Computed values

In-Zn-O in the amorphous phase (In:Zn at. ratio 1:2), O atom (bonded to 1 In and 3 Zn at 1.95 to 2.27 Å) (the lower in coupling of 2 such), quenched structure 2, no defects
functional: HSE06 on r²SCAN geometries
remark: such values missed their lab check; a learned potential made the glass
¹⁷O quadrupole coupling constant (C_Q): -2.37 MHz

fluorinated anatase TiO2(001), with 4.7 terminal F per nm², surface O atom (bonded to 3 Ti; 3.4 Å below the surface's top heavy atom; one of 6 alike)
functional: r²SCAN ΔSCF on r²SCAN+rVV10 geometries
remark: its lab check passed, but had no case like this; the real surface's full reconstruction is left out
O 1s BE (vs. E_vac, one-point calibration to experiment): 536.56 eV

hexagonal SrIn₃ in P6₃/mmc, #194, r2SCAN lattice parameters and atomic positions
functional: r²SCAN + spin-orbit coupling + Boltzmann transport with a constant mean free path
remark: the same calculation in r2SCAN missed its lab check
ordinary RH at 295 K (H ∥ a, low-field limit, negative if electron-like): 1.62 ×10⁻¹⁰ m³/C
normal Hall coefficient at 295 K in a weak magnetic field parallel to c (negative for n-type conduction): 7.66 ×10⁻¹⁰ m³/C
295 K ordinary Hall coeff. (low field, avg. over directions, − for electrons, + for holes): 3.63 ×10⁻¹⁰ m³/C

third transition state in the aqueous cleavage of the Si-N bond of Si(OSiH3)2(OH)-NHSiH3 (a cluster model of silicon oxynitride) by OH⁻, 3 further explicit waters, etchant at 1 mol/L, associative path; at this point: Si-N breaks and H transfer
functional: ωB97M-V/SMD//B3LYP-D4
Wiberg bond order between the central Si and the leaving N: 0.34
IAO partial charge of the central Si: 1.83 e
intrinsic atomic orbital (IAO) charge of the departing nitrogen: -0.95 e

adsorbate-free Cu(111), reaction W(CO)6 → W(CO)5* + CO* (dissociative adsorption), 0.88 nm² slab cell
functional: transition-state theory on RPBE//r²SCAN+rVV10
remark: r2SCAN+rVV10 missed its lab check on barriers; a barrierless path may exist
log10 of the reaction rate per free site in s⁻¹ from the gas at 1 Torr and 100 °C: -27.2
log10 of the reaction rate per free site in s⁻¹ from the gas at 1 Torr and 200 °C: -21.5
log10 of the reaction rate per free site in s⁻¹ from the gas at 1 Torr and 300 °C: -17.7
log10 of the reaction rate per free site in s⁻¹ from the gas at 1 Torr and 400 °C: -15.0

Si0.5Ge0.5(100), with OH on each dimer's Si and H on its Ge, on alternate sides of the row, etch step (*Ge)(*GeH)(*Si)Si(OH) + HBr(g) → (*Ge)(*GeH)(*Si)SiBr + H2O(g) (HBr replacing OH), at the Si that starts bonded to O at 1.66, Si at 2.36, Ge at 2.40 and Ge at 2.47 Å, whose 1.66 Å bond breaks, 1.22 nm² cell
functional: HSE06-D3(BJ)//r²SCAN+rVV10 with a CCSD(T) cluster correction
remark: r2SCAN+rVV10 missed its lab check on barriers; one random arrangement of the alloy
ΔE‡ relative to the adsorbed reactants: 0.77 eV
saddle-point energy relative to the separated-reactant asymptote: 0.36 eV
backward barrier from the surface-bound products: 1.06 eV

Ge(100)-(2×1), with one H on each dimer atom, reaction Ge-H* + MoO2Cl2 → Ge-Cl* + MoHO2Cl (ligand's swap with surface hydrogen), 1.28 nm² cell
functional: transition-state theory on rev-vdW-DF2//r²SCAN+rVV10
remark: not checked against measurements; the products lie above the transition state
log10 k (s⁻¹) for barrier crossing from the adsorbed state, 300 °C: 5.7
log10 k (s⁻¹) for barrier crossing from the adsorbed state, 400 °C: 6.7

gaseous CH2CHOH, 10 Pa diluted in 100 Pa N₂
functional: unimolecular rate theory on r²SCAN-D4//PBE0-D3(BJ)
remark: the same calculation in ωB97M-V missed its lab check on main-group rates; faster routes may be missing
base-10 logarithm of the total one-step unimolecular dissociation rate in s⁻¹ at 100 °C: -30.4
base-10 logarithm of the total one-step unimolecular dissociation rate in s⁻¹ at 200 °C: -20.7
base-10 logarithm of the total one-step unimolecular dissociation rate in s⁻¹ at 300 °C: -14.5
base-10 logarithm of the total one-step unimolecular dissociation rate in s⁻¹ at 400 °C: -10.2
T at which k_uni,tot = 0.01 s⁻¹ (one-step decomposition): 750 °C

initially bare Ni(111), after adsorbing 6.4 Cl per nm², removal of one surface atom as NiCl2(g), 0.62 nm² cell
functional: RPBE//r²SCAN+rVV10
remark: not checked against measurements; an upper bound; its electronic state is in doubt
removal energy at the easiest site found, with any ligands taken from the surface: 3.31 eV

dried amorphous SiO2, with strained, exposed Si and 1.4 free OH per nm², reaction MoO2Cl2 → MoO2Cl2* (in which the surface's O-Si bond parts) at a full inhibitor layer of (dimethylamino)trimethylsilane (bound by SiMe3(NMe2) → SiC3H9* + C2H6N*; 0.7 per nm²), 1.45 nm² cell, gas at 10 Pa
functional: transition-state theory on r²SCAN+rVV10
remark: not checked against measurements; an unconfirmed saddle; one patch of a glass that a learned potential made; the slab has a lower form; with estimated vibrations
Arrhenius activation energy at 400 °C, relative to the adsorbed state: 0.79 eV
log₁₀ of the Arrhenius prefactor for the surface reaction starting from the adsorbed state, in s⁻¹, at 400 °C: 12.4
log10 of the surface reaction rate constant relative to the adsorbed state, k in s⁻¹, T = 400 °C: 6.5
log10 kr (reverse reaction, kr in s⁻¹) at 400 °C: 1.1
log10(r_fwd / s⁻¹) per site at 400 °C, reverse reaction neglected: -0.4

gas-phase reaction Zn(NEtMe)2 + NH3 → Zn(NH2)(NEtMe) + HNEtMe
functional: CCSD(T)//PBE0-D3(BJ)
remark: not checked against measurements; the saddle lies below the separated products; the barrier from the reactants' complex may be much higher
single-step enthalpy of the transition state relative to separated reactants at 298 K: -2.1 kJ mol⁻¹

sapphire (Al₂O₃), V_{O}–C_{O} complex, charge -1, spin 1/2, about C1 symmetry, nucleus: Al with 4 O at 1.82 to 2.04 Å and 1 C at 1.88 Å, 3.63 Å from the atom with the most spin
functional: DD-PBE0 on HSE06 geometries
remark: the isotropic part lacks core polarization
²⁷Al isotropic hyperfine coupling constant: -27.9 MHz
²⁷Al anisotropic hyperfine constant b (A∥ = a + 2b): 4.15 MHz

substitutional F on the O site in amorphous Ga-Zn-O (Ga:Zn = 1:2), O site with d(O–Ga) = 1.87 Å and d(O–Zn) = 1.99, 2.20, 2.21 Å in the defect-free cell, εF at CBM, μ = ½E(F₂) and ½E(O₂)
functional: HSE06 (relaxed in HSE06)
remark: a learned potential made the glass; not checked against measurements; one site in one model
defect formation energy E^f[X^q] for q = +1: -0.35 eV
defect formation energy E^f[X^q] for q = -1: -0.38 eV

gas-phase reaction GePhCl3 → GeCl3 + Ph
functional: a collision-limit estimate on ωB97M-V//PBE0-D3(BJ)
remark: not checked against measurements
upper-limit estimate of log10(k∞ / s⁻¹) at T = 200 °C: -20.7
upper-limit estimate of log10(k∞ / s⁻¹) at T = 300 °C: -13.7
upper-limit estimate of log10(k∞ / s⁻¹) at T = 400 °C: -8.7

cubic InAs in F-43m, #216, substitutional Ca on the In site at the (111) intrinsic stacking fault, charge state -1, relative to its bulk site on the lower-energy side of the polar fault
functional: r²SCAN (VASP)
remark: not checked against measurements; uncertain by about 0.005 eV from the potential step across the fault
E_site at d = 0.4 Å from the fault center (cation-face side, hexagonal layer): -0.072 eV
site energy E_site in hexagonal (ABA) stacking at a distance of 3.1 Å from the central plane of the fault in the anion-face direction: -0.045 eV
segregation energy in a cubic-stacked layer 4.0 Å from the fault centre towards the cation face: -0.016 eV
segregation energy in a cubic-stacked layer 11.1 Å from the fault centre towards the cation face: 0.028 eV

vacant N site near the junction of Si₄O₅N₂ with the (001) surface of Si, 3.0 Å into a-Si₄O₅N₂ from interface 2, 3 Si neighbors, EF = E_VBM(Si), N₂ molecule reference
functional: r2SCAN
remark: one site in one model; the defect moves or rebonds away from this site; not checked against measurements
E^f (q = +1): 3.23 eV
E^f (q = -1): 3.80 eV

Si3Ge (P-4m2) with Al on 4.17% of the Si sites (1.5×10²¹ cm⁻³), ordered alloy, periodic array of neutral dopants, site beside 2 Si and 2 Ge, at the undoped r2SCAN lattice, site symmetry mm2, no spin-orbit coupling
functional: HSE06 on r²SCAN geometries
remark: this method missed its lab check; another form is close in energy, and other methods may prefer it
m*h,opt: 0.376 m0
bare plasma frequency ωp: 2.35 eV

amorphous In-Ga-Zn-O (In:Ga:Zn = 2:1:2), In atom (bonded to 6 O; 3.74 Å from the defect) at an O vacancy (charge 0; the missing O was bonded to 2 In and 2 Zn; nearest metals In at 2.0 Å, In at 2.2 Å, Zn at 2.6 Å, Zn at 3.1 Å and In at 3.7 Å)
functional: LAK on r²SCAN geometries
remark: such values missed their lab check, which had only other elements; a learned potential made the glass; it may ionize in a larger cell; the sign means little, as η is near 1
QCC C_Q for In-115: -331 MHz

the gas-phase dissociative ionization e⁻ + SbI → Sb + I⁺ + 2 e⁻
functional: r²SCAN-D4//ωB97X-D3(BJ)
remark: not checked against measurements
thermochemical reaction threshold ΔE(0 K): 12.57 eV

amorphous In-Ga oxide (In:Ga = 1:5), H atom (neighbours Ga at 1.53 Å (which has 3 O); nearest O at 2.23 and 2.44 Å) at an O vacancy holding one H (charge +1; as H on metal; the missing O was bonded to 3 Ga; nearest metals Ga at 2.0 Å, Ga at 2.2 Å, Ga at 2.7 Å, Ga at 3.0 Å and Ga at 3.3 Å)
functional: LAK on r²SCAN geometries
remark: such values missed their lab check, which had only other elements; a learned potential made the glass; includes a lasting rearrangement of the glass
nuclear quadrupole coupling constant C_Q of ²H: 0.081 MHz
asymmetry parameter of the nuclear quadrupole interaction: 0.18

F⁻-induced Si–N bond scission in Si(NHSiH₃)₂(NH₂)-NH₂ (a cluster representing silicon nitride) in water, 3 additional explicit H₂O, etchant at 1 mol L⁻¹, associative reaction path
functional: LC-ωPBE-D3(BJ)/SMD//B3LYP-D4
remark: this method missed its lab check; ωB97M-V's Si-N barriers are far below those from measured etch rates
free energy of activation ΔG_act (25 °C, max. rise from reactants or any prior minimum): 69.4 kJ mol⁻¹
common logarithm of the transition-state theory (TST) rate per bond per second in 1 molar etchant at 25 °C: 0.6

Al-substituted rutile TiO₂ (16-f.u. supercell, 2 Al_Ti, 1 oxygen vacancy), lowest-energy configuration found, (110) film epitaxially strained to RuO₂, space group Cm, axes of the ideal rutile cell with a ≤ b
functional: r²SCAN+rVV10
remark: not checked against measurements; the rutile cell can't hold a distortion that may lower it; for one orientation of the dopants; undoped rutile TiO2 comes out much too soft; includes local shifts around the defects
mean Ti polar displacement along the a axis: 0.042 Å
site-averaged Ti polar displacement δb: 0.042 Å
mean Ti polar displacement along the c axis: 0.103 Å

AlCl* on Al-terminated θ-CuAl₂(001), simulation cell of 1.46 nm² in the surface plane
functional: rev-vdW-DF2
remark: not checked against measurements; at best metastable in rev-vdW-DF2
average E_ads at 10.9 adsorbates/nm², negative for exothermic adsorption: -1.58 eV

(0001) face of beta-Si₃N₄ bearing 6.0 NH₂ and 6.0 NH species per square nanometre, Hf atom (in C6H16HfN2; bonded to 2 N, and to 3 N of the surface) of the adsorbed product of the step N-H* + N-Hf(NEtMe)3* → (N)2Hf(NEtMe)2* + HNEtMe (earlier: Hf(NEtMe)4 binds at N-H and loses NEtMe as HNEtMe), coverage 0.67 × 10¹⁴ cm⁻²
functional: r²SCAN ΔSCF on r²SCAN+rVV10 geometries
remark: its lab check passed, but had no case like this; its calibration, in a metal, may not carry over; the product may have lower forms; less sure for a transition metal in a compound
binding energy Eb of the hafnium 4f7/2 level with respect to the vacuum level of the surface without adsorbates (calibrated to one measured line): 19.23 eV